Simulation summary

| Crystal | Case | Theory | Remark | Result |
|---|---|---|---|---|
| bare β-Si3N4(0001) | surface N atom (bonded to 2 Si, and to Sn of the adsorbate; 0.1 Å below the adsorbate-free surface's top heavy atom) beside intact adsorbed Sn(NMe2)4, coverage 0.67 per nm² | r2SCAN ΔSCF on r2SCAN+rVV10 geometries | its lab check passed, but had no case like this; the surface is metastable, as it has a lower form | binding energy Eb of the nitrogen 1s level with respect to the vacuum level of the surface without adsorbates (calibrated to one measured line) 402.87 eV; EB(N 1s) − EB(substrate N 1s) 0.23 eV; initial-state N 1s chemical shift referenced to the substrate signal 0.71 eV; core-hole screening contribution to the N 1s BE shift relative to the substrate signal -0.48 eV |
| fluorinated monoclinic HfO₂(001) surface with 7.6 bridging F atoms per nm² | N atom (bonded to N) of intact adsorbed N2O, coverage = 0.95/nm2 | HSE06 ΔSCF on r2SCAN+rVV10 geometries | its lab check passed, but had no case like this; one of several forms of this termination; the surface is metastable, as it has a lower form; less sure, as electrons probably drifted into a level that the hole pulls down | binding energy Eb of the nitrogen 1s level with respect to the vacuum level of the surface without adsorbates (calibrated to one measured line) 408.52 eV |
| clean Cu(100) | N atom (in N2; bonded to N, and to Cu of the surface) of reacted N2O (split into N2 (on Cu) and O (on Cu)), coverage = 0.99/nm2 | RPBE ΔSCF on r2SCAN+rVV10 geometries | other products may be lower | N 1s binding energy (referenced to the Fermi level, calibrated to one measured line) 400.41 eV |